[r²SCAN+U] clinopyroxene NiCaGe2O6, (22-1) surface: surface energy = 1.07 J/m2
[r²SCAN+rVV10] CuInZrSe3 [Cmcm], (010) surface: surface energy = 0.29 J/m2
[r2SCAN meta-GGA] Hf2Zr5B4N4 [R3m], (01-12) surface: surface energy = 2.54 J/m2
[GGA-PBEsol] LiPt4CuZnAl [P4/mmm], (113) surface: surface energy = 1.70 J/m2
[r2SCAN meta-GGA] Ba3O5 [I4mm, #107], (112) surface: surface energy = 0.54 J/m2
[r²SCAN+rVV10] SnSr4TeSe [I212121, #24], (100) surface (remark: may be polar): surface energy = 0.76 J/m2
[r2SCAN meta-GGA] AlW3N6 [P63/mcm], (10-13) surface: surface energy = 1.12 J/m2
[r2SCAN meta-GGA] Nb7HfK8O24 [R3m, #160], (02-21) surface: surface energy = 0.99 J/m2